compound  space group  case  method  remark  result
Al3Ni2  R-3m, rhombohedral  uniaxially strained by +1% along [0001]  EAM (force field)  -  E_strain 0.705 meV per atom; uniaxial tensile stress (negative in compression) 1.639 GPa
Lu4Ti3O12  R-3, rhombohedral  biaxial ε∥ = -1%, (0001) plane  r²SCAN  -  E_strain 3.182 meV per atom; direction-averaged in-plane stress σip (positive for tension) -4.239 GPa
BaSrTi2O6  I4mm, tetragonal  uniaxially strained by -1% along [100]  rigid-ion Morse (force field)  doubtful  E_strain 0.956 meV per atom; uniaxial tensile stress (negative in compression) -2.481 GPa
α-CsSnI3  Pm-3m, cubic  uniaxially strained by +1.2% along [111]  WC  -  E_strain 0.230 meV per atom; uniaxial tensile stress (negative in compression) 0.136 GPa